DFT results

According to HSE06+D3, Rn [Fm-3m] has a photon energy at which the absorption coefficient reaches 10 μm⁻¹ of 6.697 eV, a reflectivity R(λ = 589 nm) of 4.304 %, an index of refraction at 589 nm of 1.524, a k at 589 nm of 0.000, an index of refraction at 193 nm of 1.859 and a k at 193 nm of 0.114. According to GGA-PBEsol, Mn3CoNi4 [P4/mmm] (ε_biax = -1.5% in the (001) plane) has an average volume per atom of 10.3 Å3/atom. At the GGA-PBEsol level, Mg3V2O8 [Cmce] shows a hole eff. mass (directional harmonic avg.) of 3.567 m₀. At the PBEsol+DMFT level, Ti2IrSi2 [P4/mbm] shows a largest long-lived d-shell local moment in the paramagnetic state of 0.156 Bohr magnetons, a maximum short-time (τ = 0) d-shell moment of 1.624 Bohr magnetons and a mass enhancement m*/m of 1.152. In experiments on ScAgSe2 (orthorhombic, AgErSe2 type, P212121), the density is 5.33 g/cm³ (X-ray density). According to r2SCAN meta-GGA, ScAgSe2 [R-3m] has a lattice parameter along the a axis of 3.930 Å, a cell length c of 19.75 Å, a theoretical density of 5.859 g/cm3 and an average distance from each atom to its closest neighbor of 2.767 Å. At the rVV10 level, C4H6N4O3Se2 [P-1] shows a formation energy of -0.14 eV/atom. According to DFT-LDA, VHfS2Se2 [P-3m1] has a DOS within ~0.2 eV of E_F of 0.392 states/eV per atom, a spin polarisation of the electronic states near the Fermi level of 12.86 % and a largest atomic spin magnetic moment of 0.731 Bohr magnetons. At the rVV10 level, C14H12N2S4 [P-1] (remark: doubtful: the cell isn't fully relaxed) shows an effective mass of electrons of 1.34 m₀. At the BEEF-vdW level, Ni3CuIn2 [P3m1] shows a DOS within ~0.2 eV of E_F of 0.887 states/eV per atom. According to GGA-PBEsol, NaCaLuF6 [P3] has a Hill shear modulus of 47.87 GPa, a Young's modulus (Voigt–Reuss–Hill average) of 121.7 GPa, an elastic stiffness coefficient c11 of 147.7 GPa, an elastic stiffness coefficient c12 of 54.96 GPa and an elastic stiffness coefficient c13 of 59.50 GPa. As measured, Si3N4 (amorphous) has an electron mass of 0.5 m_e (film, approximate value). According to DFT-LDA, willemite-II Si3N4 [I-43d] has an effective mass of electrons of 0.60 m₀. According to GGA-PBEsol, TiCo2Sn [P4/mmm] (ε_biax = -1% in the (001) plane) has a softest optical mode frequency at q = 0 (negative if unstable) of 140.2 cm⁻¹. According to r2SCAN meta-GGA, Sr2Zn4Ga3Sn [P-4m2] (at 4 GPa) has a lattice parameter along the a axis of 4.283 Å, a cell length c of 10.82 Å, a theoretical density of 6.393 g/cm3, an average distance from each atom to its closest neighbor of 2.675 Å, a min. Zn–1NN distance of 2.451 Å and a maximum first-shell Zn–neighbour separation r_max of 2.675 Å. At the MEAM (force field) level, Mn4Co3Ni [I4/mmm] shows a softest optical mode frequency at q = 0 (negative if unstable) of 50.61 cm⁻¹. According to r2SCAN meta-GGA, In6P3AsSb2 [P3m1] (uniaxial [0001] strain of -1%) has a lattice parameter along the a axis of 4.361 Å, a cell length c of 21.19 Å, a theoretical density of 5.235 g/cm3, an average distance from each atom to its closest neighbor of 2.607 Å, a min. P–1NN distance of 2.539 Å and a maximum first-shell P–neighbour separation r_max of 2.626 Å. At the PET-OMat-S (machine-learned potential) level, ordered HfCoSi0.5Ge1.5 [Amm2] shows a K_0 of 149 GPa. At the DFT-LDA level, InAl2Sb3 [Imm2] shows a v_t (polycrystal) of 2.418 km/s and a Debye temperature from elastic constants of 257.8 K. According to r2SCAN meta-GGA, AlIn2N2P [P3m1] has an average volume per atom of 16.6 Å3/atom. At the r2SCAN meta-GGA level, Zn2In3AlO8 [R-3m] shows a formation energy of -2.02 eV/atom. According to HSEsol, Pd2NiSi4 [R-3m] has a computed energy gap of 0.00 eV. According to HSE06 hybrid DFT, FeCo3 [Pm-3m] has a net magnetization of 2.12 μ_B/atom. According to GGA-PBEsol, TiNbBi [P4/nmm] has an elastic stiffness coefficient c33 of 235.2 GPa, an elastic stiffness coefficient c44 of 73.73 GPa, a ν_H of 0.270, a polycrystalline longitudinal sound velocity of 4.749 km/s, a v_t (polycrystal) of 2.667 km/s and a Debye temperature from elastic constants of 329.7 K. According to GGA-PBEsol, YNi2TaO6 [R3] has a softest optical mode frequency at q = 0 (negative if unstable) of 146.7 cm⁻¹. According to PET-MAD-S 1.6 (machine-learned potential), Au2MgSiSeTe3 [P1] has a K_0 of 15 GPa. At the r2SCAN meta-GGA level, NiSeO3 [Pnma] (-3% biaxial strain in the (001) plane) (remark: not the ground state; doubtful) shows an effective mass of electrons of 2.26 m₀. At the rMS-RPBEl level, Ti6CSe2 [C2/m] (ε_biax = -3.6% in the (001) plane) shows a computed energy gap of 0.00 eV. At the GGA-PBEsol level, VTe5 [Cmcm] shows a net magnetization of 0.16 μ_B/atom. At the GGA-PBEsol level, Ta2Se3 [P2_1/m] (+1.5% [100] uniaxial strain, lateral dimensions fixed) shows a DOS within ~0.2 eV of E_F of 0.377 states/eV per atom, an E(ε) − E(0) of 1.916 meV/atom and a uniaxial normal stress (compression negative) of 2.053 GPa. According to PET-OMAD-S (machine-learned potential), ordered CuZn0.5Cd0.5GaS3 [P1] (ε_biax = -1.2% in the (001) plane) has an average volume per atom of 19.1 Å3/atom. At the r2SCAN meta-GGA level, Bi2SO6 [Cmce] shows an effective mass of electrons of 0.90 m₀. At the DFT-LDA level, Sr2MgPb3 [Cm] shows an average volume per atom of 30.5 Å3/atom. At the PET-OMAD-S (machine-learned potential) level, MgTiCl6 [P3] shows a Hill shear modulus of 7.14 GPa, a Young's modulus (Voigt–Reuss–Hill average) of 18.08 GPa, a highest Γ-point phonon frequency of the simulation cell of 444.2 cm⁻¹, a relative energy vs. R-3 ordering of 22.49 meV/atom, a ν_H of 0.266 and a polycrystalline longitudinal sound velocity of 2.970 km/s.